DFT results

According to r2SCAN, Ga$_6$AlP$_6$As (R3m) has a lattice constant a of 3.879 Å and a c lattice constant of 66.51 Å. At the HSE06 level, Co$_6$NiPd (Pmm2) shows a computed electronic band gap of 0.0 eV. At the HSE06 level, MgInAlTe$_4$ (I-4) shows a computed largest eigenvalue gap in the neighborhood of the Fermi level of 2.197 eV and a computed highest occupied to lowest unoccupied eigenvalue gap of 2.197 eV. At the SevenNet-0 (machine-learned potential) level, the (001) facet of Hf$_6$CuZn$_5$ (Immm) (13.8 Å thick) shows a surface energy γ of 1.6 J/m2.